DFT results

Compound & Symmetry & Functional & Resistivity times mean free path, ρλ (mean over directions) [10⁻¹⁶ Ω m²] & Resistivity times mean free path, ρλ (in the basal plane) [10⁻¹⁶ Ω m²] & Resistivity times mean free path, ρλ (along c) [10⁻¹⁶ Ω m²] & Poisson's ratio (Hill average) & Longitudinal speed of sound in a polycrystal [km/s] & Transverse speed of sound in a polycrystal [km/s] \\
\hline
Sc2Ir & I4/mmm, tetragonal & DFT-PBEsol & 11.92 & 16.26 & 7.771 & 0.285 & 4.313 & 2.364 \\
CaLuS2 & P4/mmm, tetragonal & DFT-PBEsol & 16.45 & 16.01 & 17.41 & 0.231 & 5.302 & 3.134 \\